DFT results

Within DFT (PBEsol), Sc3Pd2Zn (space group P4/mmm) is found to have a Voigt–Reuss–Hill shear modulus of 45.05 GPa, an isotropic Young's modulus in the Voigt–Reuss–Hill (VRH) scheme of 118.5 GPa, an elastic tensor component C11 of 156.2 GPa, an elastic tensor component C12 of 94.26 GPa, an elastic tensor component C13 of 76.34 GPa and an elastic tensor component C33 of 156.0 GPa.
Within PET-OMat-S (machine-learned potential), FeGa2Se4 (space group I-4) is found to have a Voigt–Reuss–Hill shear modulus of 20.12 GPa, an isotropic Young's modulus in the Voigt–Reuss–Hill (VRH) scheme of 50.94 GPa, an elastic tensor component C11 of 51.43 GPa, an elastic tensor component C12 of 26.65 GPa, an elastic tensor component C13 of 28.84 GPa and an elastic tensor component C33 of 55.61 GPa.